{"compound": "Al2NP", "space_group": "P3m1", "system": "neutral aluminum-on-phosphorus antisite (AlP), 36 atoms per supercell", "method": "r2SCAN meta-GGA", "calculated widest gap near the Fermi level [eV]": 0.364, "calculated gap between filled and empty levels [eV]": 0.000}
{"compound": "A15 V3Si", "space_group": "Pm-3n", "system": "Sb substituting for Si, 1 in 8", "method": "DFT (PBEsol)", "substitution energy [eV]": 1.12}
{"compound": "ScGaAl2N4", "space_group": "Pmm2", "method": "DFT (PBEsol)", "calculated widest gap near the Fermi level [eV]": 1.572, "calculated gap between filled and empty levels [eV]": 1.572}
{"compound": "GaAlPAs", "space_group": "P3m1", "method": "DFT-LDA", "remark": "doubtful: it includes the strain energy of another functional's geometry", "formation energy [eV per atom]": -0.44}
{"compound": "Ga5AlN6", "space_group": "Cm", "system": "neutral vacancy on the nitrogen sublattice (VN) (site 6 of 6), 24 atoms per supercell", "method": "DFT (PBEsol)", "mean outward shift of the defect site's first shell of neighbours [Å]": -0.069, "largest shift of a host atom [Å]": 0.092}
{"compound": "TiS2(110) surface", "space_group": "I-42d", "system": "9.6 Å thick film", "method": "revPBE", "remark": "doubtful: the cells may differ in a second way, such as a distortion that only some of them made, so their differences needn't come from the stated change", "ionization energy [eV]": 6.38}
{"compound": "NaH", "space_group": "I4/mmm", "system": "neutral interstitial hydrogen (H_i), (001) biaxial strain ε = +0.5%, 32-atom cell, H-rich limit", "method": "DFT (PBEsol)", "formation energy [eV]": 1.83}
{"compound": "Pb2SnSe3(100) surface", "space_group": "Immm", "system": "8.5 Å thick film", "method": "RPBE", "remark": "doubtful: it includes the strain energy of another functional's geometry", "surface energy [J/m²]": 0.19}
{"compound": "MgScGe2", "space_group": "Amm2", "system": "(010) surface, 8.1 Å film", "method": "WC", "remark": "doubtful: it includes the strain energy of another functional's geometry", "surface energy [J/m²]": 1.22}
{"compound": "RbKPtCl6", "space_group": "F-43m", "method": "DFT (PBEsol)", "mean electronic relative permittivity": 3.397, "long-wavelength refractive index (mean over directions)": 1.843, "birefringence (extraordinary less ordinary index)": 0.000}
{"compound": "PtNiSi2(010) surface", "space_group": "Pmc2_1", "system": "17.4 Å thick film", "method": "PBE+rVV10L", "density of states within about 0.2 eV of the Fermi level [states/eV per atom]": 0.423}
{"compound": "Ta2Br5Cl3", "space_group": "Cm", "system": "neutral interstitial lithium (Li_i), 30 atoms per supercell", "method": "optB88-vdW", "remark": "doubtful: the moment doesn't fit the electron count, so bands are partly filled on this k-mesh", "net spin moment of the cell [μB]": 0.838, "largest spin moment on one atom [μB]": 0.174}